We ran harmonic transition-state theory on RPBE//rev-vdW-DF2 on 1,3-CHD_ads → cyclo[CH$_2$CHCHCHCHCH]_ads + H_ads on the (100) facet of Ir (chd: 1,3-cyclohexadiene) and found that its log₁₀ of the forward rate constant k$_f$ (s⁻¹) at 200 °C is 11.3, its log₁₀ of the forward rate constant k$_f$ (s⁻¹) at 300 °C is 11.6, its log₁₀ of the forward rate constant k$_f$ (s⁻¹) at 400 °C is 11.8, its log10 of the reverse rate constant in s⁻¹ at 300 °C, per site at unit coverages is 4.1 and its log₁₀ of the surface reaction probability per collision from the gas phase at 300 °C is 0.0.